First-principles data

Compound & Space group & System & Theory & Remark & Result \\
\hline
orthorhombic VTaGe & Pnma & Zr_{V} center, x_Zr = 12.5% & mBEEF & - & density of states within about 0.4 eV of the Fermi level 0.416 states/eV per atom \\
orthorhombic Sn4PdRhCa2 & Amm2 & Ag_{Rh} center, site fraction 1/4 & BEEF-vdW & - & density of states within about 0.4 eV of the Fermi level 0.382 states/eV per atom \\
V2MoPd & P4/nmm & - & HSE06 & doubtful: the average over energy may be far from the value at the Fermi level itself, and can even change the other way & density of states within about 0.4 eV of the Fermi level 0.534 states/eV per atom \\
Ba2AgAuSb2 & P-6m2 & - & rVV10 & - & density of states within about 0.4 eV of the Fermi level 0.181 states/eV per atom \\
TiNiGe & P4/nmm & Hf substituting for Ti, 1 in 8 & PBEsol & - & density of states within about 0.4 eV of the Fermi level 0.569 states/eV per atom \\
trigonal dipalladium silicide & P31m & Sc_{Pd} center (4-fold site), site fraction 1/18 & PBEsol & - & density of states within about 0.4 eV of the Fermi level 0.253 states/eV per atom \\
cubic Co2ZrMg & Fm-3m & Co_{Zr}⁰ center, 32 atoms per supercell & r2SCAN & - & density of states within about 0.4 eV of the Fermi level 0.771 states/eV per atom; spin polarisation near the Fermi level -26.04 %; net spin moment of the cell 6.985 μB; largest spin moment on one atom 2.092 μB \\
trigonal Pd7SnTe8 & P3m1 & close dopant pair & rev-vdW-DF2 & - & density of states within about 0.4 eV of the Fermi level 0.537 states/eV per atom \\
orthorhombic PtFe2 & Pnma & - & r2SCAN+rVV10 & - & density of states within about 0.4 eV of the Fermi level 0.637 states/eV per atom; spin polarisation near the Fermi level -59.92 %; largest spin moment on one atom 3.130 μB \\
orthorhombic Mo3W4Ta & Pmmm & Vac_{W}⁰ center (next to 4 Mo and 4 Ta), 32 atoms per supercell & LAK & - & density of states within about 0.4 eV of the Fermi level 0.458 states/eV per atom \\
rhombohedral Al7Au3Ca & R-3c & - & PBEsol & - & density of states within about 0.4 eV of the Fermi level 0.340 states/eV per atom \\
tetragonal NiCoZr4 & I422 & Vac_{Ni}⁰ center, 24 atoms per supercell & r2SCAN & - & density of states within about 0.4 eV of the Fermi level 1.194 states/eV per atom \\
monoclinic Hf4MgS8 & C2/m & Vac_{Hf}⁰ center (site 1 of 2), 26 atoms per supercell & LDA & - & density of states within about 0.4 eV of the Fermi level 0.036 states/eV per atom \\
monoclinic W3Ta2C5 & Cm & - & WC & - & density of states within about 0.4 eV of the Fermi level 0.500 states/eV per atom \\
triclinic Ti2Sc2N3 & P-1 & C_{N} center (next to 4 Sc and 2 Ti), site fraction 1/15 & r2SCAN+D3(BJ)-ATM & - & density of states within about 0.4 eV of the Fermi level 0.399 states/eV per atom \\
RhPt2CuAl8 & P422 & Zn substituting for Al, 1 in 16 & r2SCAN & - & density of states within about 0.4 eV of the Fermi level 0.376 states/eV per atom \\
monoclinic GaNi2Ca & C2/m & - & r2SCAN & - & density of states within about 0.4 eV of the Fermi level 0.507 states/eV per atom \\
Fe9Se2S6 & I4/mmm & - & SOGGA & - & density of states within about 0.4 eV of the Fermi level 0.995 states/eV per atom; spin polarisation near the Fermi level -52.81 %; largest spin moment on one atom 1.113 μB \\
tetragonal Sc5Se4 & I4/m & Te_{Se} center, site fraction 1/12 & r2SCAN & - & density of states within about 0.4 eV of the Fermi level 0.819 states/eV per atom \\
hexagonal Al3IrTa2 & P63/mmc & - & LDA & - & density of states within about 0.4 eV of the Fermi level 0.546 states/eV per atom \\
FeCoPt6 & Fm-3m & - & HSE06 & - & density of states within about 0.4 eV of the Fermi level 0.414 states/eV per atom; spin polarisation near the Fermi level 12.06 %; shear modulus (Hill average) 93.50 GPa; Young's modulus (Hill average) 247.7 GPa; elastic constant C11 310.4 GPa; elastic constant C12 197.6 GPa \\
orthorhombic V3SiC & Pnma & - & r2SCAN & - & density of states within about 0.4 eV of the Fermi level 0.590 states/eV per atom \\
monoclinic Pt4Sr2Si3 & C2 & - & r2SCAN & doubtful: the cell's symmetry or starting geometry may have kept it from a lower structure & density of states within about 0.4 eV of the Fermi level 0.515 states/eV per atom \\
Pd6S & P-31c & Pt substituting for Pd, 1 in 36 & HSE06 & - & density of states within about 0.4 eV of the Fermi level 0.386 states/eV per atom \\
orthorhombic Nb3CaO6 & Immm & vanadium dopant on a Nb site (6-fold site), site fraction 1/12 & r2SCAN+D3(BJ)-ATM & doubtful: the cells may be in different spin or electronic states, so their differences needn't come from the stated change & density of states within about 0.4 eV of the Fermi level 0.200 states/eV per atom \\
cubic Ru7Sc4Ge6 & Im-3m & - & r2SCAN & - & density of states within about 0.4 eV of the Fermi level 0.705 states/eV per atom \\
cubic MnHf & Fd-3m & Ti_{Hf} center, site fraction 1/12 & PBEsol & doubtful & density of states within about 0.4 eV of the Fermi level 1.213 states/eV per atom; spin polarisation near the Fermi level 0.47 %; net spin moment of the cell 0.164 μB \\
MnFe6CoB4 & Cmm2 & - & PBEsol & - & density of states within about 0.4 eV of the Fermi level 0.944 states/eV per atom; spin polarisation near the Fermi level 3.53 %; largest spin moment on one atom 1.838 μB \\
β-niobium hemicarbide & - & Lu_{Nb} center, site fraction 1/18 & HSE06 & - & density of states within about 0.4 eV of the Fermi level 0.400 states/eV per atom \\
orthorhombic Pd5Si & Cmcm & Pb_{Si} center, site fraction 1/6 & r2SCAN+rVV10 & - & density of states within about 0.4 eV of the Fermi level 0.679 states/eV per atom \\
rhombohedral Mo5Ta2 & R-3m & - & HSE06 & - & density of states within about 0.4 eV of the Fermi level 0.384 states/eV per atom \\
UAgCu4 & F-43m & Zr substituting for U, 1 in 4 & r2SCAN & not the ground state; doubtful: the cells may be in different spin or electronic states, so their differences needn't come from the stated change & density of states within about 0.4 eV of the Fermi level 0.628 states/eV per atom; spin polarisation near the Fermi level 35.08 %; net spin moment of the cell 6.806 μB; largest spin moment on one atom 2.218 μB \\